DFT results

- orthorhombic Ge2N2O in #36, +1.2% uniaxial strain parallel to [001]: GGA-PBE hole mass (harmonic mean over directions) 1.391 m_e, energy relative to the unstrained cell 1.337 meV/atom, uniaxial stress, positive in tension 2.725 GPa
- YAlO3 in R32, -1.2% uniaxial strain along [1-100]: GGA-PBE (remark: doubtful) hole mass (harmonic mean over directions) 1.680 m_e
- β-Si3N4: GGA-PBEsol hole mass (harmonic mean over directions) 1.012 m_e
- LiHTaNbO6 in R3: GGA-PBE hole mass (harmonic mean over directions) 1.778 m_e
- CuInW2O8 in P2, +2% uniaxial strain along [001], other dimensions held: GGA-PBEsol (remark: doubtful) hole mass (harmonic mean over directions) 2.808 m_e, uniaxial stress, positive in tension 5.157 GPa
- tetragonal CsPbBr2Cl in #123, (100)-plane biaxial strain: +0.8%: WC hole mass (harmonic mean over directions) 0.157 m_e, energy relative to the unstrained cell 0.967 meV/atom, mean in-plane stress, positive in tension 0.481 GPa
- CdZnSSe in Pmm2: GGA-PBEsol hole mass (harmonic mean over directions) 0.237 m_e
- cubic Al3GaAs4 in #215, (111)-plane biaxial strain: +3%: r²SCAN hole mass (harmonic mean over directions) 0.200 m_e
- orthorhombic Ge3Si3N8 in #44, +3% equibiaxial strain in (001), other strain components zero: PBE+D3 hole mass (harmonic mean over directions) 0.734 m_e
- rhombohedral In3GaO6 in #146, (11-20)-plane biaxial strain: +2.4%: r2SCAN+rVV10 (remark: doubtful) hole mass (harmonic mean over directions) 3.166 m_e
- monoclinic SnSi7Ge8 in #8: GGA-PBE hole mass (harmonic mean over directions) 0.115 m_e
- CuAlW2O8 in C2/c: r²SCAN hole mass (harmonic mean over directions) 2.701 m_e
- monoclinic Ga5PAs4 in #8: TPSS hole mass (harmonic mean over directions) 0.118 m_e
- rhombohedral HgZn4S5 in #160, shear strain of +2.4% between the [0001] and [11-20] directions: GGA-PBE hole mass (harmonic mean over directions) 0.457 m_e, energy relative to the unstrained cell 0.808 meV/atom, shear stress 0.510 GPa
- orthorhombic Zn5Se4Te in #44: GGA-PBEsol hole mass (harmonic mean over directions) 0.233 m_e
- eskolaite (Cr2O3), under uniaxial strain of +2.25% in the [11-20] direction, other dimensions fixed: GGA-PBEsol (remark: doubtful) hole mass (harmonic mean over directions) 2.610 m_e